HSE06 hybrid DFT run on Tl2Sn2S5 (C2/c) finished: calculated band gap E_g = 2.12 eV; vs experiment: band gap 1.17 eV
r2SCAN meta-GGA run on hexagonal Zr3Rh2IrAl3 (#189) finished: ħω_p (intraband, unscreened) = 3.68 eV, minimum unscreened plasma energy over polarizations = 2.79 eV, energy of the lowest plasmon mode = 16.73 eV, solar absorptance of an opaque sample = 44 %, fraction of daylight transmitted by a 10-nm-thick film = 20 %, hyperbolic bandwidth = 0.00 eV
r2SCAN meta-GGA run on tetragonal La2Rh4ZnP3 (#115) finished: average atomic basin volume of lanthanum from Bader analysis = 19.6 Å3, average atomic basin volume of rhodium from Bader analysis = 17.6 Å3, average atomic basin volume of zinc from Bader analysis = 12.3 Å3, average atomic basin volume of phosphorus from Bader analysis = 16.3 Å3
r2SCAN+rVV10 shifted to the HSE06 gap run on monoclinic C14H8N2 (#14) finished: lowest photon energy with direct absorption coefficient α_dir ≥ 1 μm⁻¹ = 3.06 eV, calculated absorption threshold measured from the band-gap energy = 0.21 eV, lowest photon energy with direct absorption coefficient α_dir ≥ 10 μm⁻¹ = 3.11 eV, direct contribution to the absorption coefficient at 589 nm = 0.00 per μm, ideal PCE at 0.5 μm absorber thickness (direct transitions only) = 3.6 %